DFT results

Bi5Gd3O12 (I-43m) | DFT-r2SCAN | volume per atom: 17 Å^3/atom
Y9LiC6 (P-31m) | DFT-r2SCAN | volume per atom: 22 Å^3/atom